DFT results

BaNi₂Si [P6₃/mmc] by r2SCAN → phonon-limited resistivity at 300 K along the best direction 14.16 μΩ cm, ratio of the highest to the lowest resistivity by direction 25.93, phonon-limited resistivity at 77 K by Ziman's formula in r2SCAN 3.42 μΩ cm, rise of the phonon-limited resistivity with temperature at 300 K in r2SCAN 0.36 % per K, Drude lifetime of the electrons at 300 K in r2SCAN 9.4 fs, plasma energy in r2SCAN 5.01 eV